DFT results

ZrHf₂S₄Te₂ (C2/m, #12) by r2SCAN+D3(BJ) -> reciprocal of the direction-averaged inverse hole effective mass 0.323 m_e
Tl6SiGeF14 (Cmmm) by DFT (PBEsol) (remark: doubtful) -> reciprocal of the direction-averaged inverse hole effective mass 1.174 m_e
Al₄BSb₃As₂ (Cm, #8) by PBE+D4 -> reciprocal of the direction-averaged inverse hole effective mass 0.189 m_e
PtSnS₂Se₂ (Pm, #6), 2D sheet, 1 layer by GLLB-SC -> reciprocal of the direction-averaged inverse hole effective mass 0.441 m_e
La3NbO7 (Cmcm) by DFT (PBE) -> reciprocal of the direction-averaged inverse hole effective mass 1.997 m_e
zincblende beryllium selenide by DFT (PBEsol) -> reciprocal of the direction-averaged inverse hole effective mass 0.350 m_e, largest normal-mode wavenumber at the simulation cell's Brillouin-zone center 610.2 cm-1
gallium(II) sulfide (P6̄m2, #187) by r2SCAN+D3(BJ) -> reciprocal of the direction-averaged inverse hole effective mass 0.476 m_e
PtKRbCl₆ (F4̄3m, #216) by DFT (PBE) -> reciprocal of the direction-averaged inverse hole effective mass 2.484 m_e, G_VRH 6.67 GPa, Young's modulus (Voigt–Reuss–Hill average) 16.92 GPa, largest normal-mode wavenumber at the simulation cell's Brillouin-zone center 326.1 cm-1, mixing energy relative to K₂PtCl₆ and Rb₂PtCl₆ in the Fm3̄m structure 1.203 meV atom⁻¹, ν_VRH 0.269
PtSTe, 2D sheet by GLLB-SC -> reciprocal of the direction-averaged inverse hole effective mass 1.316 m_e
2H-cadmium iodide, 2D sheet, 1 layer by PBEsol+D3(BJ) -> reciprocal of the direction-averaged inverse hole effective mass 0.667 m_e
Zn2ScGa3O8 (R-3m) by DFT (PBE) -> reciprocal of the direction-averaged inverse hole effective mass 1.557 m_e, G_VRH 72.43 GPa, Young's modulus (Voigt–Reuss–Hill average) 188.8 GPa, largest normal-mode wavenumber at the simulation cell's Brillouin-zone center 645.2 cm-1, mixing energy relative to ZnGa₂O₄ and ZnSc₂O₄ in the Fd3̄m structure 23.88 meV atom⁻¹, ν_VRH 0.303
GaCsS₂-mC16 by SCAN -> reciprocal of the direction-averaged inverse hole effective mass 2.158 m_e
BiSbI₆ (R3, #146) by PBE+D3(BJ) -> reciprocal of the direction-averaged inverse hole effective mass 1.361 m_e, G_VRH 6.98 GPa, Young's modulus (Voigt–Reuss–Hill average) 17.50 GPa, C11 25.24 GPa, C12 7.78 GPa
Mg2SnZnO4 (Cmmm) by r2SCAN meta-GGA (remark: doubtful: the gap is so narrow that the bands may be inverted) -> reciprocal of the direction-averaged inverse hole effective mass 0.448 m_e
WMoTe4 (C2/m) by rev-vdW-DF2 (remark: doubtful) -> reciprocal of the direction-averaged inverse hole effective mass 1.493 m_e
Ga₂Tl₂SeTe₃ (Pma2, #28) by r2SCAN meta-GGA -> reciprocal of the direction-averaged inverse hole effective mass 0.402 m_e
GaAlIn₆N₈ (Cm, #8) by mBJ -> reciprocal of the direction-averaged inverse hole effective mass 0.412 m_e
Al₂GaInO₆ (R3, #146) by vdW-DF-cx (remark: doubtful) -> reciprocal of the direction-averaged inverse hole effective mass 2.027 m_e
Cr₂I₂ClBr₃, 2D sheet by DFT-LDA -> reciprocal of the direction-averaged inverse hole effective mass 6.198 m_e, max. atomic spin moment ms 3.203 Bohr magnetons
Sc2AlInN4 (Cm) by DFT-LDA -> reciprocal of the direction-averaged inverse hole effective mass 0.513 m_e
MgCdI4 (C2/m) by rVV10 (remark: doubtful) -> reciprocal of the direction-averaged inverse hole effective mass 0.784 m_e
Sb2SSeTe (R3m) by r2SCAN+D4 (remark: doubtful) -> reciprocal of the direction-averaged inverse hole effective mass 0.320 m_e
Sn₄Tl₂AgCuP₈ (C2, #5) by LAK -> reciprocal of the direction-averaged inverse hole effective mass 0.109 m_e
ZrHfGe₂O₈ (I4̄, #82) by DFT-LDA (remark: doubtful) -> reciprocal of the direction-averaged inverse hole effective mass 1.450 m_e